Computed values

HSE06 on r2SCAN geometries gives a Zn atom (bonded to 4 O; to 3 O without the defect; 3.89 Å from the defect) at interstitial H (charge -1; as H on metal; nearest metals Ga at 1.6 Å, Ga at 2.0 Å, In at 2.6 Å, Zn at 3.5 Å and Zn at 3.5 Å) in amorphous InGaZnO4 (cooled at 270 K/ps) (remark: such values missed their lab check; a learned potential made the glass; usually not the lowest form at this charge; the sign means little, as η is near 1) a ⁶⁷Zn quadrupole coupling C_Q (eQV_zz/h) of 30.2 MHz.